Simulation summary

| crystal | space group | case | method | remark | electron effective mass [m_e] | experiment |
|---|---|---|---|---|---|---|
| hexagonal delafossite ScCuO₂ | - | - | AM05 | - | 1.04 | - |
| zinc-blende CdTe | F-43m | +1.2% biaxial strain in the (001) plane | PBE+D3(BJ)+SOC | - | 0.04 | unstrained CdTe (F-43m): electron mass = 0.11 m_e (298 K) |
| tetragonal lead titanate | - | - | DFT (PBEsol) | doubtful | 0.83 | - |
| zinc-blende CdS | F-43m | at 6 GPa | SCAN | - | 0.16 | CdS (P63mc) at ambient pressure: electron mass = 0.2 m_e (0 K) |